{"formula": "SrSbAsO6", "sg": "P-31m", "xc": "AM05", "effective mass of electrons [m_0]": 0.52}
{"formula": "WRu2Ga", "sg": "P4/mmm", "xc": "DFT-PBEsol", "elastic modulus C13 [GPa]": 244.4, "elastic modulus C33 [GPa]": 345.3, "elastic modulus C44 [GPa]": 157.4, "Poisson's ratio (Hill)": 0.319, "v_L (polycrystal) [km s⁻¹]": 5.642, "shear sound speed (polycrystalline) [km s⁻¹]": 2.908}
{"formula": "In2Al4As5Sb", "sg": "P3m1", "xc": "SOGGA", "atomic volume [A^3/atom]": 25.4}
{"formula": "Rb3TcO4", "sg": "I-42m", "case": "+2% uniaxial strain along [100]", "xc": "RS-DDH", "computed E_g (direct) [eV]": 3.740}